Simulation summary

| Compound | Space group | Method | Formation energy per atom [eV atom⁻¹] |
|---|---|---|---|
| MgZr$_{4}$N$_{5}$ (magnesium zirconium nitride) | #87 | r2SCAN | -1.8 |
| MgMo$_{2}$O$_{5}$ (magnesium molybdenum oxide) | #63 | r²SCAN+U | -2.2 |
| CoFeTa$_{4}$O$_{12}$ (cobalt iron tantalum oxide) | #65 | r²SCAN+U | -2.8 |
| RhTeCl | #12 | r²SCAN+rVV10 | -0.7 |